Relaxed structures from a DFT study of Mn on In's site at the In core of the Lomer edge dislocation in InP (F-43m)

They can include metastable forms and reference structures, such as a clean host or a free molecule. Learned potentials proposed many of the starting structures, and made any amorphous part.

The defect in the dipole's cell (In279MnP280, charge +1, net moment 3 μB), relaxed in r2SCAN:
560
Lattice="20.6708 -20.9767 -2.0937 20.6722 20.9767 2.0832 0 0 16.707" pbc="T T T"
P 11.024 -5.375 -0.054
In 20.701 -18.763 -0.006
P 22.862 -17.263 -0.009
P 18.728 -17.208 -0.006
In 21.259 -12.774 -0.006
In 25.397 -12.807 -0.008
In 17.2 -12.638 -0.006
In 13.13 -12.448 -0.005
P 27.554 -11.352 -0.008
P 23.346 -11.266 -0.007
P 19.279 -11.2 -0.005
P 11.022 -11.093 -0.004
P 15.222 -11.085 -0.009
In 8.985 -6.868 -0.014
In 13.061 -6.87 -0.013
In 17.185 -6.83 -0.005
In 21.195 -6.739 -0.008
In 25.353 -6.736 -0.007
In 29.581 -6.653 -0.008
In 33.806 -6.653 -0.008
P 6.943 -5.426 0.006
P 15.102 -5.427 0.005
P 19.115 -5.222 -0.007
P 23.23 -5.224 -0.007
P 27.412 -5.176 -0.007
P 35.975 -5.176 -0.009
P 31.694 -5.063 -0.007
In 9.662 -1.271 0.012
In 12.386 -1.269 0.015
In 1.566 -0.768 0.001
In 5.72 -0.848 0.01
In 16.325 -0.847 0.007
In 20.478 -0.768 -0.004
In 24.686 -0.736 -0.006
In 38.701 -0.736 -0.01
In 28.968 -0.648 -0.008
In 34.42 -0.648 -0.009
P 20.226 -20.205 2.084
In 23.123 -15.787 2.08
In 18.999 -15.739 2.082
P 21.11 -14.251 2.081
P 25.285 -14.323 2.077
P 17.114 -14.074 2.081
In 19.293 -9.753 2.082
In 23.363 -9.763 2.081
In 27.548 -9.801 2.081
In 11.022 -9.692 2.084
In 15.204 -9.673 2.072
P 8.944 -8.292 2.067
P 13.101 -8.293 2.068
P 25.45 -8.258 2.081
P 17.267 -8.249 2.083
P 21.311 -8.219 2.081
P 29.621 -8.209 2.081
In 11.023 -4.12 2.141
In 7.051 -4.014 2.099
In 14.995 -4.014 2.097
In 18.907 -3.766 2.087
In 23.02 -3.74 2.084
In 27.264 -3.664 2.082
In 36.124 -3.664 2.08
In 31.694 -3.511 2.081
P 9.067 -2.582 2.107
P 12.978 -2.582 2.109
P 5.246 -2.279 2.094
P 16.798 -2.278 2.091
P 20.886 -2.22 2.085
P 25.049 -2.207 2.083
P 38.339 -2.207 2.079
P 29.365 -2.116 2.082
P 34.023 -2.116 2.08
In 8.516 1.983 2.075
In 13.53 1.984 2.074
In 4.212 2.176 2.086
In 17.833 2.177 2.082
In 22.015 2.214 2.082
In 26.104 2.25 2.082
In 37.284 2.251 2.078
In 29.918 2.758 2.081
In 33.471 2.759 2.08
P 11.023 3.195 2.08
P 6.471 3.59 2.075
P 15.574 3.591 2.073
P 19.854 3.713 2.081
P 23.988 3.769 2.081
P 27.811 4.072 2.081
P 35.577 4.072 2.08
P 31.694 4.473 2.081
In 8.945 8.008 2.085
In 13.1 8.008 2.085
In 17.32 8.169 2.083
In 21.457 8.203 2.082
In 25.516 8.339 2.079
In 29.586 8.528 2.08
P 11.023 9.604 2.085
P 15.162 9.625 2.084
P 19.37 9.711 2.083
P 23.437 9.777 2.081
P 27.494 9.891 2.076
In 25.533 14.147 2.081
In 17.363 14.24 2.084
In 21.522 14.238 2.081
P 19.486 15.753 2.082
P 23.602 15.755 2.081
In 20.697 -18.758 4.172
P 22.856 -17.258 4.171
P 18.724 -17.202 4.173
In 21.261 -12.775 4.17
In 25.4 -12.815 4.169
In 17.201 -12.637 4.167
In 13.132 -12.445 4.171
P 27.555 -11.355 4.169
P 23.35 -11.27 4.169
P 19.282 -11.201 4.17
P 11.022 -11.09 4.172
P 15.224 -11.082 4.161
In 8.944 -6.918 4.179
In 13.101 -6.918 4.179
In 17.197 -6.833 4.175
In 21.208 -6.744 4.172
In 25.361 -6.739 4.17
In 29.584 -6.654 4.169
In 33.804 -6.654 4.168
P 11.022 -5.55 4.195
P 6.928 -5.436 4.179
P 15.117 -5.436 4.178
P 19.132 -5.23 4.173
P 23.241 -5.227 4.171
P 27.417 -5.177 4.17
P 35.97 -5.177 4.168
P 31.694 -5.063 4.169
In 9.653 -1.211 4.188
In 12.392 -1.211 4.189
In 1.561 -0.765 4.178
In 5.716 -0.844 4.18
In 16.328 -0.844 4.177
In 20.484 -0.765 4.173
In 24.69 -0.735 4.171
In 38.697 -0.734 4.167
In 28.97 -0.647 4.17
In 34.418 -0.647 4.169
P 7.929 0.618 4.175
P 14.116 0.619 4.174
P 3.748 0.738 4.177
P 18.296 0.738 4.172
P 22.49 0.771 4.172
P 26.702 0.83 4.171
P 36.686 0.831 4.168
P 30.577 1.378 4.17
P 32.811 1.379 4.17
In 11.023 4.798 4.171
In 6.659 5.091 4.167
In 15.386 5.091 4.165
In 19.594 5.19 4.17
In 23.717 5.237 4.169
In 27.698 5.508 4.169
In 35.69 5.508 4.167
In 31.694 5.827 4.169
P 8.922 6.436 4.171
P 13.123 6.436 4.17
P 17.431 6.654 4.168
P 21.606 6.726 4.17
P 25.603 6.902 4.167
P 29.59 7.138 4.169
P 33.798 7.138 4.168
In 11.023 11.166 4.174
In 15.169 11.176 4.173
In 19.354 11.213 4.172
In 23.424 11.224 4.169
In 27.514 11.305 4.156
P 17.266 12.718 4.172
P 25.45 12.728 4.168
P 13.095 12.767 4.173
P 21.405 12.757 4.169
In 19.697 17.237 4.173
In 23.81 17.21 4.175
P 21.83 18.757 4.173
P 27.493 9.896 6.246
P 20.226 -20.206 6.26
In 23.121 -15.786 6.261
In 18.995 -15.733 6.261
P 25.284 -14.321 6.262
P 21.109 -14.248 6.261
P 17.111 -14.065 6.262
In 19.301 -9.757 6.26
In 23.368 -9.766 6.258
In 27.55 -9.802 6.257
In 11.022 -9.691 6.263
In 15.223 -9.695 6.262
P 8.919 -8.328 6.263
P 13.125 -8.327 6.263
P 17.276 -8.256 6.261
P 25.454 -8.26 6.258
P 21.319 -8.224 6.259
P 29.622 -8.21 6.257
In 11.022 -4.117 6.263
In 7.056 -4.014 6.263
In 14.988 -4.014 6.262
In 18.907 -3.765 6.26
In 23.022 -3.741 6.259
In 27.265 -3.664 6.258
In 36.123 -3.664 6.256
In 31.694 -3.511 6.257
P 9.068 -2.578 6.261
P 12.976 -2.578 6.262
P 5.249 -2.28 6.264
P 16.796 -2.28 6.261
P 20.887 -2.22 6.26
P 25.05 -2.207 6.259
P 38.337 -2.207 6.256
P 29.366 -2.116 6.258
P 34.022 -2.116 6.257
In 8.505 2.014 6.262
In 13.54 2.015 6.261
In 4.207 2.183 6.264
In 17.838 2.183 6.26
In 22.019 2.218 6.26
In 26.106 2.253 6.259
In 37.282 2.254 6.256
In 29.918 2.761 6.258
In 33.47 2.762 6.258
P 11.023 3.205 6.262
P 6.457 3.609 6.263
P 15.588 3.609 6.261
P 19.86 3.719 6.26
P 23.992 3.774 6.26
P 27.812 4.076 6.259
P 35.576 4.077 6.258
P 31.694 4.477 6.259
In 8.945 8.003 6.262
In 13.101 8.003 6.261
In 17.316 8.162 6.26
In 21.455 8.201 6.258
In 25.516 8.34 6.252
In 29.585 8.532 6.256
P 11.023 9.6 6.262
P 15.161 9.622 6.261
P 19.366 9.707 6.259
P 23.435 9.776 6.257
In 25.52 14.144 6.26
In 17.356 14.237 6.261
In 21.509 14.232 6.26
P 19.475 15.75 6.261
P 23.584 15.747 6.261
In 20.7 -18.761 8.349
P 22.861 -17.262 8.35
P 18.727 -17.204 8.349
In 21.26 -12.773 8.35
In 25.397 -12.807 8.348
P 27.554 -11.352 8.347
P 23.347 -11.265 8.349
In 8.943 -6.918 8.347
In 13.101 -6.918 8.347
In 17.196 -6.833 8.347
In 21.207 -6.744 8.347
In 25.361 -6.739 8.346
In 29.584 -6.654 8.345
In 33.804 -6.654 8.344
P 11.022 -5.549 8.331
P 6.928 -5.436 8.347
P 15.116 -5.436 8.346
P 19.132 -5.23 8.347
P 23.241 -5.227 8.347
P 27.417 -5.177 8.346
P 35.97 -5.177 8.344
P 31.694 -5.063 8.345
In 9.653 -1.21 8.334
In 12.392 -1.21 8.335
In 5.716 -0.844 8.348
In 16.328 -0.843 8.345
In 20.484 -0.765 8.347
In 24.69 -0.734 8.347
In 38.697 -0.734 8.344
In 28.969 -0.647 8.346
In 34.418 -0.647 8.345
P 7.929 0.619 8.35
P 14.116 0.619 8.349
P 18.296 0.738 8.348
P 22.49 0.771 8.348
P 26.702 0.83 8.348
P 36.685 0.831 8.344
P 30.577 1.378 8.346
P 32.811 1.379 8.346
In 23.721 5.243 8.349
In 27.699 5.511 8.347
In 35.69 5.512 8.346
In 31.694 5.832 8.346
P 21.607 6.728 8.349
P 25.606 6.911 8.347
P 29.589 7.144 8.347
P 33.799 7.144 8.346
In 11.023 11.165 8.35
In 15.166 11.174 8.349
In 19.348 11.21 8.348
In 23.415 11.22 8.347
In 27.493 11.281 8.347
P 17.262 12.716 8.349
P 25.441 12.721 8.347
P 13.094 12.766 8.35
P 21.397 12.753 8.348
In 19.695 17.236 8.349
In 23.81 17.212 8.348
P 21.829 18.757 8.348
In 17.199 -12.635 8.356
In 13.131 -12.444 8.353
P 19.28 -11.199 8.352
P 11.022 -11.089 8.354
P 15.222 -11.079 8.364
In 1.561 -0.765 8.352
P 3.748 0.738 8.352
In 11.023 4.799 8.353
In 6.658 5.093 8.358
In 15.387 5.092 8.357
In 19.595 5.191 8.351
P 8.921 6.436 8.354
P 13.124 6.436 8.353
P 17.432 6.655 8.354
P 20.231 -20.209 10.438
In 23.123 -15.785 10.437
In 18.999 -15.739 10.438
P 25.283 -14.319 10.437
P 21.11 -14.25 10.438
P 17.113 -14.074 10.441
In 19.292 -9.752 10.44
In 23.361 -9.76 10.437
In 27.548 -9.799 10.435
In 11.022 -9.691 10.443
P 25.45 -8.257 10.436
P 17.266 -8.248 10.44
P 21.31 -8.218 10.439
P 29.621 -8.208 10.435
In 11.021 -4.118 10.384
In 7.051 -4.014 10.428
In 14.993 -4.014 10.426
In 18.906 -3.766 10.433
In 23.02 -3.74 10.435
In 27.264 -3.664 10.434
In 36.124 -3.664 10.432
In 31.694 -3.511 10.433
P 9.066 -2.58 10.413
P 12.977 -2.581 10.414
P 5.246 -2.279 10.434
P 16.798 -2.279 10.431
P 20.886 -2.22 10.435
P 25.049 -2.207 10.435
P 38.338 -2.207 10.432
P 29.365 -2.116 10.435
P 34.023 -2.116 10.433
In 8.515 1.985 10.449
In 13.53 1.984 10.449
In 4.212 2.177 10.443
In 17.833 2.177 10.438
In 22.016 2.216 10.437
In 26.105 2.252 10.436
In 37.283 2.253 10.432
In 29.918 2.761 10.434
In 33.47 2.761 10.434
P 11.022 3.196 10.444
P 15.575 3.591 10.449
P 19.854 3.714 10.439
P 23.989 3.772 10.436
P 27.811 4.075 10.434
P 35.577 4.075 10.433
P 31.694 4.476 10.433
In 8.945 8.008 10.44
In 13.1 8.007 10.439
In 17.319 8.169 10.439
In 21.457 8.203 10.438
In 25.517 8.341 10.441
In 29.585 8.532 10.438
P 11.023 9.604 10.44
P 15.162 9.625 10.439
P 19.369 9.711 10.439
P 23.436 9.777 10.438
P 27.494 9.896 10.448
In 25.52 14.144 10.433
In 17.356 14.237 10.437
In 21.509 14.232 10.436
P 19.475 15.75 10.437
P 23.584 15.747 10.434
In 15.201 -9.67 10.453
P 8.944 -8.291 10.459
P 13.099 -8.29 10.46
P 6.47 3.592 10.45
In 20.702 -18.762 12.525
P 22.862 -17.261 12.524
P 18.728 -17.207 12.526
In 21.26 -12.773 12.526
In 25.397 -12.807 12.524
In 17.2 -12.637 12.529
In 13.13 -12.448 12.529
P 27.554 -11.351 12.523
P 23.346 -11.265 12.524
P 19.279 -11.199 12.527
P 11.022 -11.093 12.53
P 15.222 -11.085 12.532
In 8.983 -6.869 12.541
In 13.059 -6.867 12.542
In 17.184 -6.829 12.528
In 21.194 -6.738 12.527
In 25.353 -6.736 12.525
In 29.581 -6.653 12.523
In 33.806 -6.653 12.522
P 6.942 -5.426 12.521
P 15.101 -5.425 12.52
P 19.114 -5.221 12.528
P 23.23 -5.224 12.526
P 27.412 -5.176 12.523
P 35.975 -5.176 12.522
P 31.694 -5.062 12.522
In 9.659 -1.266 12.506
In 12.383 -1.267 12.507
In 1.566 -0.767 12.528
In 5.719 -0.848 12.517
In 16.325 -0.847 12.514
In 20.479 -0.767 12.523
In 24.686 -0.736 12.524
In 38.701 -0.735 12.52
In 28.968 -0.648 12.523
In 34.42 -0.647 12.522
P 7.945 0.574 12.547
P 14.099 0.572 12.546
P 3.753 0.732 12.533
P 18.291 0.732 12.529
P 22.485 0.768 12.526
P 26.7 0.828 12.524
P 36.688 0.829 12.521
P 30.577 1.377 12.522
P 32.811 1.378 12.521
In 11.023 4.802 12.527
In 6.658 5.099 12.53
In 15.387 5.099 12.528
In 19.593 5.192 12.526
In 23.717 5.238 12.526
In 27.698 5.508 12.524
In 35.69 5.508 12.523
In 31.694 5.827 12.523
P 8.922 6.439 12.529
P 13.123 6.439 12.528
P 17.433 6.658 12.528
P 21.606 6.727 12.526
P 25.603 6.902 12.527
P 29.59 7.138 12.524
P 33.798 7.138 12.523
In 11.023 11.168 12.528
In 15.169 11.178 12.527
In 19.355 11.216 12.527
In 23.424 11.224 12.526
In 27.514 11.306 12.538
P 17.267 12.719 12.527
P 25.45 12.729 12.525
P 13.095 12.769 12.527
P 21.406 12.758 12.528
In 19.696 17.236 12.524
In 23.81 17.21 12.521
P 21.83 18.757 12.523
P 11.02 -5.372 12.58
P 20.231 -20.21 14.612
In 23.123 -15.785 14.612
In 18.999 -15.739 14.613
P 21.11 -14.25 14.613
P 25.283 -14.319 14.611
P 17.113 -14.075 14.615
In 19.291 -9.753 14.614
In 23.361 -9.761 14.612
In 27.547 -9.799 14.612
In 11.022 -9.69 14.616
In 15.201 -9.674 14.615
P 8.942 -8.291 14.617
P 13.102 -8.291 14.617
P 25.449 -8.257 14.612
P 17.264 -8.248 14.615
P 21.309 -8.219 14.613
P 29.621 -8.208 14.611
Mn 11.024 -4.309 14.617
In 7.166 -4.041 14.617
In 14.879 -4.042 14.617
In 18.832 -3.763 14.614
In 22.988 -3.738 14.613
In 27.252 -3.663 14.612
In 36.136 -3.664 14.61
In 31.694 -3.513 14.611
P 9.351 -2.775 14.61
P 12.695 -2.772 14.613
P 5.366 -2.291 14.617
P 16.679 -2.291 14.615
P 20.831 -2.228 14.613
P 25.027 -2.21 14.612
P 38.36 -2.21 14.609
P 29.359 -2.119 14.611
P 34.029 -2.118 14.61
In 8.513 2 14.616
In 13.532 2 14.615
In 4.213 2.18 14.618
In 17.832 2.18 14.614
In 22.014 2.215 14.613
In 26.104 2.251 14.612
In 37.284 2.252 14.609
In 29.918 2.758 14.611
In 33.471 2.759 14.61
P 11.022 3.2 14.616
P 6.467 3.599 14.617
P 15.577 3.599 14.615
P 19.854 3.715 14.614
P 23.988 3.769 14.613
P 27.811 4.072 14.611
P 35.577 4.073 14.61
P 31.694 4.472 14.61
In 8.945 8.009 14.616
In 13.1 8.009 14.616
In 17.32 8.17 14.615
In 21.457 8.203 14.614
In 25.516 8.339 14.614
In 29.586 8.528 14.613
P 11.023 9.605 14.616
P 15.162 9.626 14.615
P 19.37 9.711 14.615
P 23.437 9.777 14.613
P 27.494 9.891 14.618
In 25.532 14.147 14.613
In 17.363 14.241 14.616
In 21.521 14.238 14.616
P 19.486 15.753 14.615
P 23.602 15.755 14.615
P 7.947 0.57 16.684
P 14.099 0.572 16.684
P 3.753 0.731 16.702
P 18.292 0.732 16.698
P 22.485 0.767 16.7
P 26.7 0.828 16.7
P 36.688 0.828 16.697
P 30.577 1.376 16.699
P 32.811 1.377 16.699
In 11.023 4.801 16.704
In 6.658 5.099 16.703
In 15.387 5.099 16.701
In 19.593 5.192 16.702
In 23.717 5.237 16.701
In 27.698 5.506 16.7
In 35.691 5.506 16.698
In 31.694 5.824 16.699
P 8.922 6.439 16.704
P 13.123 6.439 16.703
P 17.433 6.658 16.702
P 21.607 6.726 16.701
P 25.603 6.901 16.7
P 29.59 7.136 16.7
P 33.798 7.136 16.699
In 11.023 11.169 16.705
In 15.169 11.178 16.703
In 19.355 11.215 16.703
In 23.425 11.224 16.701
In 27.515 11.303 16.701
P 17.268 12.719 16.703
P 25.453 12.728 16.7
P 13.096 12.769 16.704
P 21.407 12.757 16.702
In 19.729 17.239 16.702
In 23.884 17.213 16.701
P 21.885 18.748 16.701
